cubic B₆La in #221, Hf incorporated on the La sublattice (HfLa), 1 out of 4; r2SCAN (remark: doubtful: the result may have an error that comes from the set-up or the analysis); mean distance from the doped site to its 24 nearest neighbours 3.079 Å